Computed values

Bi2Tc2O7 in Fd-3m, (100) slab | r2SCAN+rVV10 | γ_surf 1.4 J m⁻²
TiMnRuAl in F-43m, (331) slab | r2SCAN+rVV10 | γ_surf 2.4 J m⁻²
Ti2V in P-3m1, (01-11) slab | r2SCAN+D4 | γ_surf 2.1 J m⁻²
ScIn3N4 in P63mc, (21-30) surface | DFT (r2SCAN) | γ_surf 1.6 J m⁻²
Cs3LiSr6Si16 in I-42d, (101) slab | DFT (r2SCAN) (remark: may be polar) | γ_surf 0.5 J m⁻²
Co3Zn3C in Fd-3m, (311) slab, no spin | DFT-PBEsol (remark: perhaps lowered by a distortion) | γ_surf 1.5 J m⁻²
Zr6MnRu3Zn2O2 in R-3m, (0001) slab | DFT (r2SCAN) | γ_surf 1.9 J m⁻²
MgBeB4C4 in Cm, (201) surface | r2SCAN+rVV10 (remark: may be polar) | γ_surf 2.4 J m⁻²
LaGaAl in P-6m2, (10-11) slab | DFT (r2SCAN) | γ_surf 1.0 J m⁻²
Cs4(CN)Br3 in Aem2, (111) slab | DFT (r2SCAN) | γ_surf 0.1 J m⁻²
V2Fe4BeSi in P4/mmm, (112) slab, no spin | DFT-PBEsol | γ_surf 3.3 J m⁻²
Ba2Sb in I4/mmm, (110) slab | r2SCAN+rVV10 (remark: perhaps lowered by a distortion) | γ_surf 0.4 J m⁻²
tulameenite (FePt2Cu), (101) slab | DFT (r2SCAN) | γ_surf 2.1 J m⁻²
AgAuNb4Br4F24 in P-1, (101) surface | r2SCAN+rVV10 | γ_surf 0.2 J m⁻²
C5H4 in I-42m, (110) slab | r2SCAN+rVV10 | γ_surf 0.1 J m⁻²
FrRbRaSrBi2 in Pmc21, (001) surface | DFT (r2SCAN) | γ_surf 0.3 J m⁻²